Computed values

Within r2SCAN, orthorhombic PtRuCuAl3 in Pmm2 is found to have a calculated bandgap of 0.00 eV.

Ir3Ni in P-6m2 was studied in r2SCAN, where its resistivity ρ at 300 K equals 16.8 uOhm cm.